{"compound": "At2Cs2KNaO", "space_group": "Immm, orthorhombic", "method": "DFT (LDA)", "mean electron effective mass [electron masses]": 0.27}
{"compound": "Sr2Rh3Al", "space_group": "R-3m", "system": "on the lattice of Ca2Rh3Al", "method": "DFT-PBEsol", "resistivity from phonons at 300 K (in the basal plane) [μΩ cm]": 20.15, "resistivity from phonons at 300 K (along c) [μΩ cm]": 17.70, "electron-phonon coupling constant λ": 0.278, "electrons' mean free path at 300 K [nm]": 9.416}